orthorhombic TaRuIrPt intermetallic (Pmmm) by DFT (r2SCAN) (remark: metallic, and in good metals electrons carry most of the heat) => Pugh ratio (K/G) 1.62, longitudinal wave velocity 5.58 km s⁻¹, shear sound velocity 3.24 km s⁻¹, average elastic wave velocity vm 3.60 km s⁻¹, T_Debye 436 K, theoretical minimum κL 1.1 W/(m K)